Simulation summary

DFT (PBE) gives Fe3Ag (space group Pm-3m) (remark: doubtful) an enthalpy of mixing ΔH_mix with respect to pure Fm-3m silver and Fm-3m iron of 198.2 meV atom⁻¹.